compound & space group & system & method & remark & result \\
\hline
rutile GeO$_{2}$ & - & Al$_{\mathrm{Ge}}$-N$_{\mathrm{O}}$ associate, charge +1, spin 1/2, about C1 symmetry, nucleus: Ge with 5 O at 1.84 to 1.92 Å and 1 N at 1.94 Å, 1.94 Å from the atom with the most spin & DD-PBE0 on HSE06 geometries & this charge is never the stable one & net spin on the atom (in its Voronoi cell) -0.004 electrons \\
C & Fd$\bar{3}$m & carbon vacancy at the 90° Shockley partial dislocation core, Burgers vector 1/6⟨112⟩, line along ⟨110⟩, glide plane (111), core structure: glide set, with the double-period reconstruction, one defect per 10.1 Å of line & r²SCAN & this method missed its lab check in Si & binding energy to the dislocation (positive if they attract, Fermi level at mid-gap, charge 0 at the core and -1 in the bulk) 2.75 eV; binding energy to the dislocation (positive if they attract, charge +1) 2.71 eV; binding energy to the dislocation (positive if they attract, charge 0) 3.13 eV; binding energy to the dislocation (positive if they attract, charge -1) 2.64 eV; binding energy to the dislocation (positive if they attract, charge -2) 3.34 eV \\
Sr-doped polar orthorhombic HfO$_{2}$ (Pca2₁) with Sr on 6.25% of cation sites and charge-compensating vacancies on 3.12% of O sites & - & clamped to the polar phase's (001) plane at -2% biaxial strain, in its own lowest orientation, one quasi-random Hf30Sr2O62 cell & r²SCAN & not checked against measurements & shortest edge of the pseudocubic cell 4.935 Å; middle edge of the pseudocubic cell 5.168 Å; longest edge of the pseudocubic cell 5.297 Å \\
Ga1 N1 & - & Pt$_{\mathrm{Ga}}$ center, charge -1, 2 unpaired electrons, no free-carrier scattering, 1e20 defects/cm³ & PBEsol (partly with r2SCAN force constants) + T-matrix and Boltzmann transport & the same calculation in r2SCAN missed its lab check on dopants that give free carriers; the defect's scattering is probably a little low; leaves out scattering by the defect's spin or reorientation & mean phonon-defect scattering rate from the force-constant change alone (1 THz) 3.9 ns⁻¹; mean phonon-defect scattering rate from the force-constant change alone (1.5 THz) 93 ns⁻¹; mean phonon-defect scattering rate from the force-constant change alone (2 THz) 310 ns⁻¹; mean phonon-defect scattering rate from the force-constant change alone (3 THz) 45 ns⁻¹; mean phonon-defect scattering rate from the force-constant change alone (4 THz) 84 ns⁻¹; mean phonon-defect scattering rate from the force-constant change alone (6 THz) 67 ns⁻¹ \\
Ga2 O3 & C2/m & β-gallia-type structure, axes b < c < a, β = 104°, in compression along [001], other stresses relaxed & r²SCAN & past the first instability in r2SCAN & distance between the Ga-O neighbours that the load stretches most (at 24% compressive strain) 2.225 Å; distance between the Ga-O neighbours that the load stretches most (at 24.2% compressive strain) 2.230 Å; distance between the Ga-O neighbours that the load stretches most (at 24.5% compressive strain) 2.213 Å; distance between the Ga-O neighbours that the load stretches most (at 25% compressive strain) 2.202 Å; distance between the Ga-O neighbours that the load stretches most (at 25.5% compressive strain) 2.237 Å; distance between the Ga-O neighbours that the load stretches most (at 26% compressive strain) 2.315 Å \\
a-InGaZnO$_{4}$ (cooling rate 3 K/ps) & - & O atom (bonded to 2 In and 1 Zn; 3.56 Å from the defect) at an O vacancy with one H 3.7 Å away (charge -1; as H on metal; the missing O was bonded to 1 In, 1 Ga and 2 Zn; the metals nearest to the vacant site are Ga at 1.2 Å, Ga at 1.7 Å, Ga at 2.8 Å, Zn at 3.0 Å and In at 3.3 Å) & LAK on r2SCAN geometries & such values missed their lab check; a learned potential made the glass; it may ionize in a larger cell; metals trap two of the electrons, and in HSE06 such forms are almost never as stable as charge +1 & quadrupole coupling C_Q of ¹⁷O 4.11 MHz \\
R3m InGaZnO$_{4}$ with Hf substituted for 4% of the In atoms (4.9×10²⁰ cm⁻³) & - & crystal with Ga and Zn in separate layers, periodic array of neutral dopants, at the undoped r2SCAN lattice, site symmetry 3m & r²SCAN & not checked against measurements; another form is close in energy, and other methods may prefer it & mean nearest-neighbor distance of Hf 2.103 Å; shortest nearest-neighbor distance of Hf 2.103 Å; longest nearest-neighbor distance of Hf 2.104 Å; displacement of Hf from the lattice site 0.06 Å; mean nearest-neighbor distance of the replaced atom in the undoped host 2.188 Å; mean linear lattice strain if the cell were freed 0.061 % \\
the transition state of the gas-phase ligand exchange Ir(acac)(cod) + AlI3 → Ir(cod)I + Al(acac)I2 & - & singlet path, step 2 of 2; acac: acetylacetonate, cod: 1,5-cyclooctadiene & ωB97X-D3(BJ) & - & Ir-O distance (bond that the reaction breaks) 2.18 Å; Ir-O Mayer bond order (bond that the reaction breaks) 0.25; Al-I distance (bond that the reaction breaks) 2.58 Å; Al-I Mayer bond order (bond that the reaction breaks) 0.84; Ir-I distance (bond that the reaction forms) 2.72 Å; Ir-I Mayer bond order (bond that the reaction forms) 0.46 \\
amorphous In-Zn mixed oxide with a molar In-to-Zn ratio of 1:1 & - & O atom (neighbours Zn at 1.92 Å (which has 4 O), In at 2.09 Å (6 O), In at 2.13 Å (5 O)), defect-free, quenched sample 7, 1 eV broadening, energy scale calibrated to ZnO's measured peak & r2SCAN with half a core hole & not checked against measurements; a learned potential made the glass & peak cross-section of the O K-edge absorption (1st of 5 peaks) 0.94 Mb; peak cross-section of the O K-edge absorption (2nd of 5 peaks) 0.81 Mb; peak cross-section of the O K-edge absorption (3rd of 5 peaks) 0.83 Mb; peak cross-section of the O K-edge absorption (4th of 5 peaks) 0.59 Mb; peak cross-section of the O K-edge absorption (5th of 5 peaks) 0.44 Mb \\
α-cristobalite SiO$_{2}$(101) surface with 4.9 single silanol groups/nm² & - & reaction O-Sn(OMe)3* + NH3 → O-Sn(NH2)(OMe)2* + MeOH (co-reactant's ligand exchange; following O-H* + Sn(OMe)4 → O-Sn(OMe)3* + MeOH; the grafted Sn is bonded to one O and one OH of the surface), 1.63 nm² cell & r2SCAN+rVV10 & charges from the smooth valence density & Bader charge of the reacting Sn atom at the transition state 2.41 e; Bader charge of the reacting N atom at the transition state -1.39 e \\
N dangling bond (backed by two Si) near the interface of Si3N4 on GaN(1-100) & - & 3.4 Å into the amorphous Si3N4 from interface 2 & HSE06 & one site in one model & net spin moment (charge state 0) 1 μB; length of the N atom's shortest bond, to Si (charge state 0) 1.765 Å; intrinsic atomic orbital (IAO) charge of the N atom (charge state 0) -0.81 e; largest Hirshfeld spin of one atom, on N (charge state 0) 0.71 μB \\
theta-Al2O3 & C2/m & vacancy of O next to interstitial H, charge 0, spin 1/2, on the O site with 3 Al at a mean 1.79 Å, about Cs symmetry, nucleus: O with 3 Al at 1.76 to 1.87 Å, 3.07 Å from the atom with the most spin & HSE06 & this charge is never the stable one & net p spin on the atom (in its PAW sphere) 0.009 electrons \\